First-principles data

bare (10$\bar{1}$0)-oriented AlN substrate, etch step CH2F2(g) → CH2 (on 1 N) + 2 F (each on 1 Al) (CH2F2 breaking its C-F bond), lateral cell size: 0.93 nm² / transition-state theory on HSE06-D3(BJ)//r2SCAN+rVV10 (remark: not checked against measurements) / log₁₀[r(1 Torr, 250 °C)/s⁻¹] for reaction from the gas phase (r per free site): -0.6 / log₁₀[r(1 Torr, 600 °C)/s⁻¹] for reaction from the gas phase (r per free site): 0.5 / common logarithm of the rate coefficient in s⁻¹ for crossing the barrier from the adsorbed state at 25 °C: -4.5 / common logarithm of the rate coefficient in s⁻¹ for crossing the barrier from the adsorbed state at 250 °C: 3.0 / common logarithm of the rate coefficient in s⁻¹ for crossing the barrier from the adsorbed state at 600 °C: 7.0
initially clean Pt(111) after adsorption of 1.2 Cl atoms per nm², in-plane supercell area: 0.80 nm2 / RPBE//r2SCAN+rVV10 (remark: r2SCAN+rVV10 missed its lab check on level shifts; r2SCAN+rVV10's magnetism here may be an artefact) / electron work function: 5.32 eV / work-function difference, modified minus unmodified surface: -0.18 eV
reaction Ni(iPr-dad)2(g) + 1/2 Si2Cl6(g) + 3/2 H2(g) → NiSi(s) + 4 CH3C(CH2)NH2(g) + 2 C2H2(g) + 3 HCl(g), iPr-dad: 1,4-diisopropyl-1,4-diazabutadiene / r2SCAN+rVV10//rev-vdW-DF2 (remark: this method missed its lab check, putting depositions too far uphill) / reaction energy without zero-point or thermal corrections: 7.82 eV / Δ$_r$G at 200 °C, p$_i$ = 1 bar for every gas: 2.33 eV / Δ$_r$G at 300 °C, p$_i$ = 1 bar for every gas: 1.27 eV / Δ$_r$G at 400 °C, p$_i$ = 1 bar for every gas: 0.21 eV
the gas-phase abstraction Ir(MeCp)(cod) + CH3 → Ir(cyclo[C(CH2)CHCHCHCH])(cod) + CH4, cod: 1,5-cyclooctadiene / ωB97X-D3(BJ) / partial atomic charge (Hirshfeld) on Ir in product 1: 0.20 e / r_C–H (new bond in product 2): 1.10 Å / C–H Mayer bond order in the second product (new bond): 1.00 / Hirshfeld atomic charge of C in the second reaction product: -0.17 e
the aqueous cleavage of the Ga-P bond of Ga(OH)2(H2O)-PH2 (a cluster model of GaP) by acid hydrolysis with H3O⁺, 2 further explicit waters, etchant at 1 mol/L, hydrolysis / DLPNO-CCSD(T)/CBS//B3LYP-D4 plus ωB97M-V/SMD solvation (remark: this method missed its lab check; the change with temperature is unreliable; the metal has fewer neighbors than in many solids, so may react far more easily than its film; the metal may hold too few waters; ωB97M-V's barriers on metals are below measured ones) / per-bond log10 TST rate (rate in s⁻¹) for 1 M etchant at T = 80 °C: 2.3 / per-bond log10 TST rate (rate in s⁻¹) for 1 M etchant at T = 160 °C: 4.1
amorphous indium gallium zinc oxide (In:Ga:Zn = 1:2:1 in atomic ratio) with interstitial oxygen, at a site where it rests at charge 0 as a peroxide ion, with O bonded to In at 2.11 Å, Zn at 2.11 Å, and O bonded to Ga at 1.85 Å, In at 2.32 Å, Fermi level at the conduction band minimum, against ½O2 / HSE06 (relaxed in HSE06) (remark: a learned potential made the glass; not checked against measurements, and a related check on crystals missed; one site in one model) / E$_f$ (q = 0): 1.22 eV / E$_f$ (q = -1): 0.17 eV / E$_f$ (q = -2): -1.52 eV
the gas-phase ion-pair formation e⁻ + CF3SF5 → SF5CF2⁺ + F⁻ + e⁻, parent molecule: trifluoromethylsulfur pentafluoride / B2GP-PLYP-D3(BJ)//ωB97X-D3(BJ) (remark: not checked against measurements) / thermochemical onset at 0 K: 10.88 eV
orthorhombic zirconium monosilicide (ZrSi) (No. 63), v$_{Si}$ center / r²SCAN (remark: not checked against measurements; a lower path may exist) / saddle-point volume minus initial-state volume for a jump along b: 16.4 Å3 / effective attempt frequency ν* from the Vineyard formula, b direction: 11 THz / modulus of the imaginary phonon frequency at the saddle-point configuration, jump along [010]: 3.9 THz
aqueous species Ta(C$_2$H$_3$O$_2$)(OH)$_5$⁻, octahedral, singlet, ligand bound by 1 carboxyl O; ligand, in any protonation state: acetate / B3LYP-D4/C-PCM with no outer waters / Ta–O(carboxyl) distance: 2.181 Å / length of the shortest Ta–OH bond: 1.943 Å / maximum Ta–OH bond distance: 2.000 Å
bare Cu(111), trimethylaluminium adsorbed on a full inhibitor layer of acetic acid (bound by AcOH → C2H3O2* + ½ H2; 6.7 per nm²), less one molecule per cell,, 1.48 nm² cell / r2SCAN+rVV10 (remark: the inhibitors move aside, over an unknown barrier) / shortest distance from the molecule's Al to an inhibitor's O: 1.89 Å / precursor Al height relative to the top of the undisturbed layer (highest heavy atom): -0.4 Å / net Bader charge of the adsorbed molecule: 0.16 e
amorphous InGaZnO4 of low density (5.53 g/cm³), O atom (bonded to 2 In and 1 Ga; 3.36 Å from the defect) at an O vacancy holding two H (charge 0; as two H on metals; the missing O was bonded to 1 In and 2 Ga; nearest metals Ga at 1.6 Å, In at 2.2 Å, Ga at 2.5 Å, Zn at 2.9 Å and Ga at 3.6 Å) / r²SCAN (remark: not checked against measurements; a learned potential made the glass; with the core hole its sign may differ) / initial-state ΔBE(O 1s) vs. the O mean in the defect-free film: 0.03 eV / initial-state O 1s core-level binding energy shift relative to the same atom in the defect-free structure: -0.02 eV
CF$_4$ adsorbed on the bare (111) facet of Ir, molecular adsorption, coverage 0.98 nm⁻² / r2SCAN+rVV10 / E$_{def}$,surf: 0.00 eV / adsorbate preparation energy: 0.00 eV / interaction energy of the strained adsorbate and surface in the distortion/interaction analysis: -0.26 eV / nonlocal correlation contribution to the adsorption energy (dispersion): -0.21 eV / change in zero-point energy upon adsorption: 0.01 eV / highest adsorbate harmonic frequency: 1242 1/cm